Computed values

| compound | symmetry | case | method | remark | M_tot per cell [μ_B] | maximum atom-resolved spin moment [μ_B] |
|---|---|---|---|---|---|---|
| GaAlO3 | R3c | Pb_Ga defect, 1 in 8 | GGA-PBE | - | 0.924 | 0.240 |
| Al4SnO8 | C2/m | neutral Al vacancy (4-fold site), 26-atom cell | revPBE | - | 3 | 0.534 |
| GeSi5N8 | Pm | neutral N vacancy (site 5 of 8), 28-atom cell | r²SCAN | doubtful | 0.500 | 0.036 |
| InGa3Se4 | P3m1 | neutral Ga-on-Se antisite (site 3 of 4), 32-atom cell | PBE+D3(BJ) | doubtful: the moment doesn't fit the electron count, so bands are partly filled on this k-mesh | 0.778 | 0.096 |
| ScAlCO | P63mc | neutral Sc_i defect, 32-atom cell | GGA-PBEsol | doubtful | 0.297 | 0.084 |
| cubic CaF2 | - | Na_Ca defect, 1 in 8 | PBE+D4 | - | 0.928 | 0.078 |
| cotunnite-type CaH2 | Pnma | Cu_Ca defect, 1 in 8 | GGA-PBEsol | doubtful: the moment doesn't fit the electron count, so bands are partly filled on this k-mesh | 0.758 | 0.221 |
| PbCd2Zn3Se6 | Cm | neutral Cd vacancy (site 1 of 2), 36-atom cell | GGA-PBE | doubtful | 0.454 | 0.042 |
| ordered K0.5Li0.5TaO3 | R3 | neutral Li_Ta defect (site 1 of 2), 30-atom cell | GGA-PBE | doubtful: the moment doesn't fit the electron count, so bands are partly filled on this k-mesh | 2.901 | 1.005 |
| bixbyite Lu2O3 | - | neutral Vac_Lu defect (site 2 of 2), 40-atom cell | PBE+D3(BJ) | - | 2.992 | 0.194 |
| TiSnS3Se | P3m1 | Sb_Sn defect, 1 in 4 | PBE+D3(BJ) | doubtful: the moment doesn't fit the electron count, so bands are partly filled on this k-mesh | 0.555 | 0.064 |
| ordered W0.5Mo0.5S2 | R3m | neutral Vac_W defect, 24-atom cell | GGA-PBE | - | 0.000 | 0.000 |
| θ-Al2O3 | C2/m | neutral H_i defect, 30-atom cell | GGA-PBE | - | 1 | 0.241 |
| beta-GaS | P63/mmc | Hg_Ga defect, 25% Hg | WC | doubtful | 0.188 | 0.184 |
| In3P2Sb | P3m1 | Si substituting for Sb, 1 in 4 | r²SCAN | doubtful: the moment doesn't fit the electron count, so bands are partly filled on this k-mesh | 0.555 | 0.056 |
| ordered Si0.5Ge0.25Sn0.25 | P3m1 | neutral Vac_Si defect (next to 1 Ge and 3 Sn), 36-atom cell | GGA-PBE | doubtful | 0.217 | 0.022 |